Formula & Space group & Case & Theory & Remark & Result \\
\hline
unmodified gold (111) & - & ordered monolayer of the alkyne C8H6 (R-C≡CH → RCC* + ½ H2, R = phenyl), grafting density 3.43 molecules/nm², 1 per simulation cell & optB88-vdW on rev-vdW-DF2 geometries & not checked against measurements; noisy by about 0.05 eV; without the herringbone reconstruction & work function of the bare surface 5.49 eV \\
wurtzite AlN & P6$_{3}$mc & complex of a Ge substitutional on Al and a Zr substitutional on Al (Ge$_\text{Al}$–Zr$_\text{Al}$), lowest-energy configuration for each charge state & DFT-r2SCAN & the pair may not be bound; not checked against measurements & lowest of the three principal elastic dipole components, charge +2, Fermi level pinned to the VBM (positive = lattice dilation) 7.4 eV; intermediate principal value of the force dipole tensor (elastic dipole, positive for dilation of the crystal) in the +2 charge state, E$_{F}$ at the valence band top 9.0 eV; P$_{1}$ in the +2 charge state for E$_{F}$ = E$_{v}$ (elastic dipole principal values ordered P$_{1}$ ≥ P$_{2}$ ≥ P$_{3}$, positive for dilatation of the crystal) 21.0 eV \\
thermal ALD of Mo5Si3 on Si-terminated Mo5Si3(110) from MoCl5, then SiHCl3, then H2 & - & doses: 10 Pa for 2 s then 100 Pa for 10 s then 100 Pa for 10 s, with 5 s purges & a mean-field microkinetic model on RPBE//rev-vdW-DF2 (worse than guessing on published processes) & this model missed its lab check; some by-products' volatility is assumed; saturation is unsure, as dense layers rebuild the surface; etching; that may be false, as this functional puts deposition too far uphill; etching may be this functional's error & net growth per cycle (GPC) of Mo at 400 °C -0.29 atoms/nm²; net growth per cycle (GPC) of Si at 400 °C -0.17 atoms/nm² \\
rutile TiO$_{2}$ & - & Os substitutional on Ti (Os$_\text{Ti}$), charge +2, spin 1, about C2h symmetry, nucleus: O with 1 Os at 1.87 Å and 2 Ti at 2.09 to 2.10 Å, 1.87 Å from the atom with the most spin, mean of 2 alike & PBEsol on HSE06 geometries & - & ¹⁷O isotropic hyperfine coupling constant -0.09 MHz; ¹⁷O dipolar hyperfine coupling T (A∥ = a$_{iso}$ + 2T) -7.55 MHz; ¹⁷O quadrupolar coupling constant C$_{Q}$ -1.28 MHz; Voronoi spin population of the atom 0.099 electrons \\
hydroxylated m-HfO$_{2}$($\bar{1}$11) with 2.3 terminal and 2.3 bridging OH groups per nm² & - & band of the symmetric C-H stretch of CH3 bonded to Al (one mode per cell) at the reacting site after the step O-H* + AlMe3 → O-AlMe2* + CH4, 1.3 nm² supercell & DFT-PBEsol & not checked against measurements; the product may have lower forms & integrated IR absorption intensity per cell, polarised along the surface normal 4.2 km/mol \\
Cu(111) (clean surface) & - & surface Cu atom (bonded to 9 Cu, and to In of the adsorbate; 0.1 Å below the adsorbate-free surface's top heavy atom; one of 3 alike) beside intact adsorbed InCl3, θ = 1.14 nm⁻² & RPBE ΔSCF on r2SCAN+rVV10 geometries & its lab check passed, but had no case like this; at best metastable, as a reacted form is lower & E$_{B}$(Cu 2p3/2) (E$_{F}$ = 0, calibrated to one experimental line) 932.83 eV; Cu 2p3/2 chemical shift referenced to the substrate's own Cu 2p3/2 line 0.02 eV \\
amorphous In-Zn oxide (In:Zn = 1:2) & - & Zn atom (bonded to 4 O; to 5 O without the defect; 3.95 Å from the defect) at an O vacancy holding one H (charge -1; as H on metal; the missing O was bonded to 2 In and 2 Zn; nearest metals Zn at 1.9 Å, In at 2.1 Å, Zn at 2.4 Å, In at 2.5 Å and Zn at 2.9 Å) & LAK on r2SCAN geometries & such values missed their lab check; a learned potential made the glass; it may ionize in a larger cell; metals trap two of the electrons, and in HSE06 such forms are almost never as stable as charge +1; includes a lasting rearrangement of the glass & ⁶⁷Zn C_Q 22.3 MHz \\
the reaction WBr5(g) + 5/2 BH3(g) → W(s) + 5/2 BHBr2(g) + 5/2 H2(g) & - & - & ωB97M(2) with measured sublimation enthalpies & the same calculation in ωB97M-V missed its lab check & ΔH$_{r}$ at 298 K -3.00 eV \\
hexagonal GaN & - & complex of a Ca substitutional on Ga and a Si substitutional on Ga (Ca$_\text{Ga}$–Si$_\text{Ga}$), charge 0, C1 symmetry, local vibrational mode: the 2nd highest of 9, mainly a stretch of N-Si & HSE06 at r2SCAN's lattice & - & ω$_{harm}$ 798 cm-1 \\
a single Ti adatom on Al(111) under 3% of biaxial compression & - & - & r2SCAN+rVV10 & functionals disagree on its spin & nearest-neighbour distance to Al at the preferred adsorption site 2.38 angstrom; adatom z coordinate at its ground-state site, with the clean surface's topmost atom at z = 0 1.78 angstrom; absolute value of the Hirshfeld-projected spin moment on the adatom, most stable site 1.54 μB \\
clean Cu$_{2}$O(111) slab & - & surface Cu atom (bonded to O, and to C, O and Mo of the adsorbate; 0.7 Å below the adsorbate-free surface's top heavy atom) beside intact adsorbed Mo(CO)6, θ = 0.81 nm⁻² & r2SCAN ΔSCF on r2SCAN+rVV10 geometries & its lab check passed, but had no case like this; another termination may be more stable; the surface is metastable, as it has a lower form; partly dissociated, with a bond stretched by over 18%; includes a rearrangement of the slab; its calibration, in a metal, may not carry over; a bond of the surface opens; less sure for a transition metal in a compound & Cu 2p3/2 core ionization energy (relative to the vacuum level of the surface with no adsorbate, calibrated using one experimental peak) 938.08 eV \\
unsupported (101) nanosheet comprising 6 cationic layers of t-ZrO$_{2}$ (P42/nmc) & - & indexed on a 3.6 × 3.6 × 5.2 Å cell, with 2 H2O taken up on each face, doped with 1 Al for Zr and 1 interstitial H per 45 Å² cell, dopants in the outermost cation layer & r2SCAN on r2SCAN+rVV10 geometries & the same calculation in r2SCAN+rVV10 missed its lab check; the doped film is only metastable with the dopants in the middle & Al segregation energy with respect to the middle of the slab (negative values favor segregation) -1.427 eV per Al \\
gaseous Cu(nacnac)(N2) & - & name: (N,N'-dimethyl-2,4-pentanediiminato)(dinitrogen)copper & ωB97M-V without VV10//ωB97X-D3(BJ) & not checked against measurements & mean static electronic polarizability ⟨α⟩ 22.6 Å^3 \\
zinc-blende InP & F$\bar{4}$3m & Ga$_\text{i}$ diffusion, path: the lowest for long-range travel, charge +3 & DFT-PBEsol & - & activation energy for migration 1.37 eV \\
SiH$_{4}$ on Si-precovered (14.4 Si/nm²) Ru/Si-terminated CsCl-type RuSi(110) & - & 0.97 nm² surface supercell & r2SCAN+rVV10//rev-vdW-DF2 & the same calculation in rev-vdW-DF2 missed its lab check on clean surfaces & adsorbate binding energy (negative = attractive) -0.21 eV \\
TaN & P$\bar{6}$2m & vacancy-mediated K diffusion, substitutional on the Ta site, paired with V_Ta & optB86b-vdW on r2SCAN geometries & the same calculation in r2SCAN missed its lab check; may not be converged with the cell's size & E$_{a}$ for diffusion at constant c$_{v}$ 4.22 eV \\
wurtzite Al0.67Sc0.33N with Hf on 8.33% of the cation sites and C on 8.33% of the anion sites & - & stress-free, one quasi-random Al28Sc16Hf4C4N44 cell, uniform polarization reversal through the layered hexagonal structure & r2SCAN+rVV10 & not checked against measurements & ΔE$_{sw}$ (switching barrier) 70.5 meV per formula unit; energy of the switched state relative to the initial state, with the dopant sites unchanged 15.5 meV per formula unit; half of the polarisation reversal 2P_s along the c-axis 92.8 μC/cm² \\
oxidation of the Si-Si bond in the silicon cluster model SiH(OH)$_{2}$-SiH$_{3}$ by aqueous H$_{2}$O$_{2}$/HF & - & nonconcerted oxidation, 3 additional explicit H₂O, 1 M preformed etchant complex & PBE0-D3(BJ)/SMD//B3LYP-D4 & this method missed its lab check; in ωB97M-V/SMD it lies below a neighboring minimum, so is no barrier from that side & G$_{rel}$ of the Si–O bond-forming, H-transfer transition state TS1 (25 °C, zero at separated reactants) 50.9 kJ mol⁻¹ \\
CH$_{3}$OH(a) → CH$_{3}$O(a) + H(a) on the Ru(10$\bar{1}$5) surface with a preadsorbed oxygen density of 8.9 atoms/nm² & - & 1.35 nm² surface supercell & optB88-vdW//rev-vdW-DF2 & the same calculation in rev-vdW-DF2 missed its lab check on clean surfaces' barriers; the layer rearranges into a higher form than its reference, and a lower one may exist; the search may have missed a lower arrangement of the layer & barrier height from the adsorbed reactant to the transition state 1.42 eV; reverse barrier referenced to the products adsorbed separately 1.05 eV; ΔE$_{a}$,app (covered − clean), with gas-phase reference states 0.83 eV \\
SiHCl$_{3}$ adsorbed on (100)-oriented, Co/Si-terminated CoSi after prior adsorption of 3.4 CH$_{2}$CHCH$_{2}$ per nm² & - & 1.17 nm² surface supercell & rev-vdW-DF2 & the layer rearranges into a higher form than its reference, and a lower one may exist & net atoms-in-molecules (AIM) charge of the adsorbate -0.41 e; ΔΦ$_{ads}$ 0.57 eV; highest harmonic vibrational frequency of the adsorbate 1851 cm-1 \\
NbP & I4$_{1}$md & isolated 1.09 nm thick (112) slab, [1$\bar{1}$0] transport at 300 K, asymmetrically terminated film of 10 atomic planes, Nb-terminated top side decorated with ordered F adatoms at an areal density of 3.4 nm⁻², using atomic-sphere projection weights & DFT-r2SCAN & magnetic here, unlike the bulk, perhaps spuriously; functionals differ widely on its moments & proportion of the total ballistic conductance G$_{bal}$ in the fluorine adlayer 0.7 %; relative contribution of atomic layer 1 from the top (niobium) to the ballistic conductance 29.6 %; relative contribution of atomic layer 2 from the top (phosphorus) to the ballistic conductance 1.9 %; relative contribution of atomic layer 3 from the top (niobium) to the ballistic conductance 12.5 %; relative contribution of atomic layer 4 from the top (phosphorus) to the ballistic conductance 0.7 %; relative contribution of atomic layer 5 from the top (niobium) to the ballistic conductance 10.6 % \\
amorphous oxide of Ga and Zn in the atomic ratio 5:1 & - & O atom (bonded to 3 Ga at 1.78 to 2.09 Å), sample 3, generated by quenching, no defect introduced & HSE06 on r2SCAN geometries & such values missed their lab check; a learned potential made the glass & electric quadrupole coupling constant C_Q of the O-17 nucleus 6.03 MHz \\
the reaction AlH3(N(CH3)3)* → AlH3* + N(CH3)3* on Mo(110) precovered with 2.3 acac per nm² & - & 1.75 nm² cell, acac: acetylacetonate & optB88-vdW//rev-vdW-DF2 & the same calculation in rev-vdW-DF2 missed its lab check on clean surfaces' barriers; it may split as it lands; the layer has a lower arrangement that the search missed; only an estimate, as no saddle converged & barrier height from the adsorbed reactant to the transition state 1.40 eV \\
Rh(acac)(CO)$_{2}$* → Rh(CH$_{3}$C(O)CHC(CH$_{2}$)O)(CO)$_{2}$* + H* on Rh(211) with an B precoverage of 11.2 per nm² & - & 1.78 nm² cell, acac: acetylacetonate & RPBE//rev-vdW-DF2 & the surface itself rearranges & barrier height from the adsorbed reactant to the transition state 0.89 eV \\
SiF$_{3}$-CH$_{2}$Cl cluster (modelling a low-k film, as deposited or after a plasma) undergoing Si-C bond cleavage by HF$_{2}$⁻ in water & - & 1 M etchant, 3 more waters treated explicitly, associative channel & ωB97M-V/SMD//B3LYP-D4 & this method missed its lab check; no saddle was found, so a constrained structure stands in for it & ΔE$_{elec}$ of TS1 (Si-F formation) vs. separated reactants -21.7 kJ mol⁻¹ \\
interstitial Ni in amorphous SrTiO$_{3}$ & - & Fermi energy at midgap & DFT-r2SCAN & not checked against measurements; a learned potential made the glass & thermodynamically stable charge state 2 e \\
reaction Hf(cyclo[CCHCHCHCH])Cp(NH)* → HfCp(NH)* + cyclo[CCHCHCHCH]* on Hf/N-terminated HfN(100) & - & - & rev-vdW-DF2 & - & transition-state Hf–C bond length for the bond being broken 3.20 angstrom; ν$_{imag}$ of the transition state (magnitude, slab frozen) 23 cm-1; Bader charge on the adsorbate in the transition state (net) -1.30 e; ΔZPE‡ (forward) 0.03 eV \\
ordered Hf$_{0.5}$Zr$_{0.5}$O$_{2}$ & Pc & complex of a Si substitutional on Hf and the O vacancy (Si$_\text{Hf}$–V$_\text{O}$), O site, 2 Hf + 1 Zr neighbours at a mean 2.11 Å, net moment 0 μB at charge 0 and 1 μB at charge -1, metastable form at charge -1 & HISS & it has rearranged away from the named sites; such barriers missed their lab check, and real ones can be far lower & classical electron capture barrier at charge 0 from the configuration coordinate diagram 0.01 eV; Marcus barrier for electron capture in charge state 0 0.01 eV \\
clean ($\bar{1}$11)-oriented monoclinic ZrO$_{2}$ surface & - & surface O atom (bonded to 2 Zr, and to W of the adsorbate; 0.2 Å above the adsorbate-free surface's top heavy atom) beside reacted WCl6 (split into Cl5W (on O and Zr) and Cl (on Zr)), θ = 0.75 nm⁻² & r2SCAN ΔSCF on r2SCAN+rVV10 geometries & its lab check passed, but had no case like this; other products may be lower & initial-state part of BE(O 1s) − BE(substrate O 1s) 2.03 eV \\
Ge(100)-(2×1) with H-Ge-Ge-H surface dimers & - & reaction Ge-H* + SiH2(NEt2)2 → Ge-NEt2* + SiH3(NEt2) (ligand's swap with surface hydrogen), surface cell area 1.28 nm² & r2SCAN+rVV10 & not checked against measurements; a lower path may exist & transition-state energy relative to the adsorbed state 1.42 eV; TS energy vs. separated reactants 0.80 eV; reverse activation barrier measured from the adsorbed final state 0.75 eV; overall activation energy, largest rise from any state to a later one, with desorption included 1.42 eV \\
amorphous In-Ga-Zn-O (In:Ga:Zn = 2:3:1) & - & O atom (neighbours Ga at 1.83 Å (which has 4 O), Ga at 1.85 Å (4 O), In at 2.19 Å (6 O)), melt-quench model no. 1, without defects, 1 eV smearing, energy calibration from the experimental ZnO peak position & LAK with a full core hole on r2SCAN geometries & not checked against measurements; a learned potential made the glass & O K-edge XANES peak cross-section (only peak) 1.17 Mb \\
5-layer AbACaCAcABaBAbA WS$_{2}$ & - & site letters run upward through the stack, cations lowercase and anions uppercase & optB86b-vdW & not checked against measurements; this method probably binds layers somewhat too strongly & interlayer adhesion energy per interface 25.25 meV/Å^2 \\